Calculated properties

InAl5As3P3 (space group P3m1) by DFT (LDA) => computed band gap 0.6 eV
Pb5SSe4 (space group I4/mmm) by hybrid DFT (HSE06) => computed band gap 0.8 eV
In3Al2As3Sb2 (space group No. 160), -1.5% biaxial strain in the (10-10) plane by hybrid DFT (HSE06) => computed band gap 0.2 eV
CdGa4Sb4Se (space group No. 160) by DFT-PBEsol => computed band gap 0.0 eV